Calculated properties

* a (101) superlattice of rutile TiO2 and SiO2, 2 and 2 cation planes in turn, stress-free, space group P21/c: DFT (PBEsol) (remark: not checked against measurements) lowest zone-center optical phonon (48-atom cell, no LO-TO splitting) 107 cm-1, highest zone-center optical phonon (48-atom cell, no LO-TO splitting) 872 cm-1
* Ruddlesden-Popper Sr5Ti4O13, (001) film clamped to the lattice of SrVO3, space group Ccce: DFT (PBEsol) (remark: not checked against measurements) lowest zone-center optical phonon (44-atom cell, no LO-TO splitting) 63 cm-1, highest zone-center optical phonon (44-atom cell, no LO-TO splitting) 854 cm-1
* rutile TiO2 with 2 Y_Ti and 1 V_O per 8-f.u. cell, lowest-energy configuration found, (110) film epitaxially strained to IrO2, space group Cm: DFT (PBEsol) (remark: not checked against measurements; the rutile cell is partly reconstructed; for one orientation of the dopants) lowest zone-center optical phonon (23-atom cell, no LO-TO splitting) 53 cm-1, highest zone-center optical phonon (23-atom cell, no LO-TO splitting) 851 cm-1
* (Nd, F) co-doped rutile TiO2 with 1 Nd replacing Ti and 1 F replacing O in 8 formula units, relaxed to zero stress, lowest-energy configuration sampled, SG P1: DFT (PBEsol) (remark: not checked against measurements; the rutile cell is partly reconstructed) lowest zone-center optical phonon (24-atom cell, no LO-TO splitting) 93 cm-1, highest zone-center optical phonon (24-atom cell, no LO-TO splitting) 819 cm-1
* Ta-doped anatase TiO2 (4 Ta on Ti sites and 1 Ti vacancy per 12 formula units), relaxed to zero stress, lowest-energy configuration sampled, SG P1: DFT (PBEsol) (remark: not checked against measurements) lowest zone-center optical phonon (35-atom cell, no LO-TO splitting) 64 cm-1, highest zone-center optical phonon (35-atom cell, no LO-TO splitting) 990 cm-1
* rutile TiO2, (111) film clamped to the lattice of IrO2, space group Cm: DFT (PBEsol) (remark: not checked against measurements; its symmetry isn't settled) lowest zone-center optical phonon (24-atom cell, no LO-TO splitting) 15 cm-1, highest zone-center optical phonon (24-atom cell, no LO-TO splitting) 819 cm-1
* (P, N) co-doped rutile TiO2 with 2 P replacing Ti and 2 N replacing O in 8 formula units, relaxed to zero stress, lowest-energy configuration sampled, SG C2: DFT (PBEsol) (remark: not checked against measurements; the rutile cell is partly reconstructed) lowest zone-center optical phonon (24-atom cell, no LO-TO splitting) 122 cm-1, highest zone-center optical phonon (24-atom cell, no LO-TO splitting) 1096 cm-1
* a (001) superlattice of rock-salt MgO and BeO, 5 and 1 cation planes in turn, stress-free, space group P21: DFT (PBEsol) (remark: not checked against measurements; functionals give different space groups) lowest zone-center optical phonon (24-atom cell, no LO-TO splitting) 125 cm-1, highest zone-center optical phonon (24-atom cell, no LO-TO splitting) 857 cm-1
* rutile TiO2 with 2 Ga_Ti and 1 V_O per 8-f.u. cell, relaxed to zero stress, lowest-energy configuration sampled, SG P1: DFT (PBEsol) (remark: not checked against measurements) lowest zone-center optical phonon (23-atom cell, no LO-TO splitting) 62 cm-1, highest zone-center optical phonon (23-atom cell, no LO-TO splitting) 834 cm-1
* a (001) superlattice of rutile TiO2 and ZrO2, 7 and 1 cation planes in turn, stress-free, space group Pmna: DFT (PBEsol) (remark: not checked against measurements) lowest zone-center optical phonon (48-atom cell, no LO-TO splitting) 29 cm-1, highest zone-center optical phonon (48-atom cell, no LO-TO splitting) 797 cm-1
* perovskite SrTiO3:Zr (1 Zr_Ti per 4 f.u.), biaxially strained (001) film, ε = -3%, space group P4: DFT (PBEsol) (remark: not checked against measurements; for one orientation of the dopants) lowest zone-center optical phonon (20-atom cell, no LO-TO splitting) 87 cm-1, highest zone-center optical phonon (20-atom cell, no LO-TO splitting) 839 cm-1
* anatase cell of 16 TiO2 units with 2 Ga and 1 Mo occupying Ti positions, space group P-4m2, lowest-energy configuration sampled, fully relaxed at zero pressure: DFT (PBEsol) (remark: not checked against measurements) lowest zone-center optical phonon (48-atom cell, no LO-TO splitting) 65 cm-1, highest zone-center optical phonon (48-atom cell, no LO-TO splitting) 823 cm-1
* anatase-structured TiO2–ZrO2 ordered as a (001) superlattice, period: 2 + 2 cation planes, stress: zero, space group: P21/m: DFT (PBEsol) (remark: not checked against measurements) lowest zone-center optical phonon (24-atom cell, no LO-TO splitting) 50 cm-1, highest zone-center optical phonon (24-atom cell, no LO-TO splitting) 804 cm-1
* anatase TiO2 with 1 Sc for Ti and 1 V for Ti in 8 formula units, lowest arrangement found, stress-free, space group P-42m: DFT (PBEsol) (remark: not checked against measurements) lowest zone-center optical phonon (24-atom cell, no LO-TO splitting) 67 cm-1, highest zone-center optical phonon (24-atom cell, no LO-TO splitting) 810 cm-1
* Ruddlesden–Popper (RP) compound Ca3Ti2O7, (001) film at 0% biaxial strain, space group Cmc21: DFT (PBEsol) (remark: not checked against measurements) lowest zone-center optical phonon (24-atom cell, no LO-TO splitting) 103 cm-1, highest zone-center optical phonon (24-atom cell, no LO-TO splitting) 789 cm-1
* perovskite-structured LaScO3, (001) epitaxial film at a biaxial misfit strain of -1%, P21/m phase: DFT (PBEsol) (remark: not checked against measurements) lowest zone-center optical phonon (20-atom cell, no LO-TO splitting) 91 cm-1, highest zone-center optical phonon (20-atom cell, no LO-TO splitting) 672 cm-1
* rutile TiO2 with 1 Al for Ti and 1 interstitial H in 8 formula units, lowest arrangement found, (001) film at -2% biaxial strain, space group P1: DFT (PBEsol) (remark: not checked against measurements) lowest zone-center optical phonon (25-atom cell, no LO-TO splitting) 37 cm-1, highest zone-center optical phonon (25-atom cell, no LO-TO splitting) 3097 cm-1
* rutile TiO2 with 2 Al for Ti and 1 O vacancy in 8 formula units, lowest arrangement found, (100) film at 0% biaxial strain, space group Cm: DFT (PBEsol) (remark: not checked against measurements) lowest zone-center optical phonon (23-atom cell, no LO-TO splitting) 93 cm-1, highest zone-center optical phonon (23-atom cell, no LO-TO splitting) 851 cm-1
* perovskite SrTiO3:Ca (3 Ca_Sr per 8 f.u.), one quasi-random cell, stress-free, space group Pm: DFT (PBEsol) (remark: not checked against measurements) lowest zone-center optical phonon (40-atom cell, no LO-TO splitting) 52 cm-1, highest zone-center optical phonon (40-atom cell, no LO-TO splitting) 814 cm-1
* TiO2 in its anatase form, orthorhombic Imma film, (100) orientation, biaxial strain of +2%: DFT (PBEsol) (remark: not checked against measurements) lowest zone-center optical phonon (24-atom cell, no LO-TO splitting) 56 cm-1, highest zone-center optical phonon (24-atom cell, no LO-TO splitting) 792 cm-1
* (La, Na) co-doped Ruddlesden-Popper Sr2TiO4 (2 La and 2 Na on Sr sites per 4 formula units), lowest arrangement found, stress-free, space group Cmm2: DFT (PBEsol) (remark: not checked against measurements) lowest zone-center optical phonon (28-atom cell, no LO-TO splitting) 68 cm-1, highest zone-center optical phonon (28-atom cell, no LO-TO splitting) 833 cm-1
* rutile TiO2 with 2 Er_Ti and 1 V_O per 16-f.u. cell, relaxed to zero stress, lowest-energy configuration sampled, SG P1: DFT (PBEsol) (remark: not checked against measurements; the rutile cell can't hold a distortion that may lower it) lowest zone-center optical phonon (47-atom cell, no LO-TO splitting) 37 cm-1, highest zone-center optical phonon (47-atom cell, no LO-TO splitting) 831 cm-1
* perovskite LaGaO3, stress-free, space group Pnma: DFT (PBEsol) (remark: not checked against measurements) lowest zone-center optical phonon (20-atom cell, no LO-TO splitting) 77 cm-1, highest zone-center optical phonon (20-atom cell, no LO-TO splitting) 680 cm-1
* TiO2:Sn (rutile, 1 Sn_Ti in 8 f.u.), film of Cm symmetry, (110) orientation, epitaxially clamped to RuO2: DFT (PBEsol) (remark: not checked against measurements) lowest zone-center optical phonon (24-atom cell, no LO-TO splitting) 29 cm-1, highest zone-center optical phonon (24-atom cell, no LO-TO splitting) 805 cm-1